compound	space group	case	theory	remark	¹³⁹La Fermi contact hyperfine coupling [MHz]	lanthanum-139 axial hyperfine parameter b (with A∥ = a + 2b) [MHz]
hexagonal lanthanum oxide	P-3m1, no. 164	N_O-N_O associate, charge +3, spin 1/2, on the O site with 4 La at a mean 2.39 Å and the O site with 4 La at a mean 2.39 Å, about Ci symmetry, nucleus: La with 6 O at 2.34 to 2.71 Å and 1 N at 2.98 Å, 2.98 Å from the atom with the most spin, mean of 2 alike	r2SCAN on HSE06 geometries	the isotropic part lacks core polarization	-4.78	0.32
zircon-type ZrSiO4	-	La_Zr center, charge +1, spin 1, about C1 symmetry, nucleus: La with 8 O at 2.30 to 2.60 Å, part of the defect, 4.86 Å from the atom with the most spin	r2SCAN on HSE06 geometries	the defect's images may have set the spin's place; the isotropic part lacks core polarization	5.48	9.32
monoclinic hafnium oxide	P21/c, no. 14	Li_i-La_Hf associate, charge +1, spin 1/2, about C1 symmetry, nucleus: La with 7 O at 2.23 to 2.47 Å, part of the defect, 4.44 Å from the atom with the most spin	hybrid DFT (HSE06)	the isotropic part lacks core polarization	63.8	20.5
HZO (HfZrO4)	Pc, no. 7	La_Hf-Ga_Hf associate, polar orthorhombic phase, Hf and Zr in alternate (001) planes, charge -1, spin 1/2, about C1 symmetry, nucleus: La with 8 O at 2.31 to 2.93 Å, part of the defect, 4.48 Å from the atom with the most spin	PBEsol on HSE06 geometries	this charge is never the stable one; the isotropic part lacks core polarization	73.0	26.6
sapphire (alumina)	-	La_Al-F_O associate, charge 0, spin 1/2, about C1 symmetry, nucleus: La with 9 O at 2.15 to 3.05 Å and 1 F at 2.22 Å, part of the defect, 3.09 Å from the atom with the most spin	PBEsol on HSE06 geometries	this charge is never the stable one; the isotropic part lacks core polarization	364	37.3